We ran r²SCAN+rVV10 on the band of the twist of CH2 bonded to C and Si (mixed with the rock of CH3 bonded to C; one mode per cell) at the reacting site before the step O-H* + O-Si(nPr)Cl2* → (O)2Si(nPr)Cl* + HCl (earlier: Si(nPr)Cl3 binds at O-H and loses Cl as HCl) on amorphous SiO2 with 4.1 OH/nm² (1.5 nm² surface cell) (remark: such values missed their lab check in r2SCAN+rVV10; one small patch, and a learned potential made the glass) and found that its ν̃_harm is 1013 cm⁻¹.